DFT results

With PBE0@PBE, we obtain for a sheet of SnSSe in P3m1 (1 layer) a calculated direct band gap of 2.819 eV.
Calculations on a 2D sheet of Si3As2P with DFT (PBEsol) yield a calculated band gap E_g of 1.39 eV.
With DFT (PBEsol), we obtain for neutral Li at an interstitial site in tetragonal InGa5Al2N8 in I-4m2, no. 119 (32-atom cell) a largest displacement of a host atom of 0.133 Å.
With r2SCAN+rVV10, we obtain for rhombohedral GeBiSbTe4 in R3m, no. 160 a cell parameter a of 4.282 Å, a c lattice constant of 42.12 Å, a volumetric mass density of 6.806 g/cc, an average nearest-neighbor distance of 2.992 Å and a mean layer spacing of 14.04 Å.